{"formula": "monolayer MoS2, after replacing 11.5 S per nm² by Cl", "case": "1.40 nm² cell", "xc": "r2SCAN+rVV10", "mean Bader charge before the modification (surface Mo bonded to 3 Cl of the added atoms) [e]": 1.33, "mean Bader charge after the modification (surface Mo bonded to 3 Cl of the added atoms) [e]": 1.25, "mean length of the intact back bonds to S before the modification (surface Mo bonded to 3 Cl of the added atoms) [Å]": 2.403, "mean length of the intact back bonds to S after the modification (surface Mo bonded to 3 Cl of the added atoms) [Å]": 2.411}
{"formula": "clean Ru(0001) surface", "case": "reaction HfCl4 → HfCl3* + Cl* at a full inhibitor layer of thiophene (bound by thiophene → C4H4S*; 2.5 per nm²), 1.57 nm² slab cell, gas phase at 10 Pa", "xc": "transition-state theory on optB88-vdW//r2SCAN+rVV10", "remark": "not checked against measurements; an unconfirmed saddle; the product can fall back, so it assumes a further step that takes 1 s; with estimated vibrations", "log10 of the net rate per site in s⁻¹, ignoring competing reactions (150 °C)": -4.5, "log10 of the net rate per site in s⁻¹, ignoring competing reactions (250 °C)": -6.2, "log10 of the net rate per site in s⁻¹, ignoring competing reactions (350 °C)": -7.3}